Calculated properties

Formula & Symmetry & System & Functional & Remark & Surface formation energy [J/m^2] \\
\hline
BiAuSr(11$\bar{2}$0) slab & No. 186 & 9.6 Å thick layer & r2SCAN & doubtful: it includes the strain energy of another functional's geometry & 0.64 \\
Ir$_6$Hf$_5$Mg(0 0 1) slab & No. 71 & 13.0 Å thick layer & PBEsol & - & 2.18 \\
AlIn$_5$As$_6$(10$\bar{1}$0) slab & No. 157 & 12.7 Å thick layer & LDA & doubtful: it includes the strain energy of another functional's geometry & 0.58 \\
ordered Ga$_{0.6}$Al$_{0.4}$P(1 0 0) slab & No. 5 & 12.9 Å thick layer & HISS & doubtful: it includes the strain energy of another functional's geometry & 1.57 \\
ordered Mn$_2$Ga$_{0.5}$Al$_{2.5}$(1 0 0) slab & No. 12 & 5.9 Å thick layer & HSE06 & doubtful: it includes the strain energy of another functional's geometry & 1.33 \\
Ca2PtO4 & Pbam & (100) surface, 5.7 Å film & r2SCAN & - & 1.97 \\
orthorhombic nickel germanide(0 0 1) slab & - & 8.6 Å thick layer & PBEsol & - & 1.69 \\
Al$_2$GaCu$_8$(1 0 0) slab & No. 2 & 3.5 Å thick layer & PET-MAD-S 1.6 (machine-learned potential) & - & 1.77 \\
AlZnAuSc(1 1 0) slab & No. 216 & 6.8 Å thick layer & r2SCAN & - & 1.16 \\
Mo$_4$Ta$_3$(1 0 1) slab & No. 139 & 9.5 Å thick layer & PBEsol & - & 3.69 \\
Pt$_4$Rh$_4$W(1 1 0) slab & No. 139 & 11.5 Å thick layer & MACE-MPA-0 (machine-learned potential) & - & 2.06 \\
Ba$_2$P(0 0 1) slab & No. 227 & 9.8 Å thick layer & PBEsol & - & 0.32 \\